DFT results

orthorhombic Zr<sub>3</sub>GeO<sub>8</sub> in Pmm2, No. 25
functional: PBEsol
electron band mass: 0.49 m_e

MgPbZnS3 in Imm2
functional: PBE
longest Mg bond length in the first coordination shell: 2.871 Å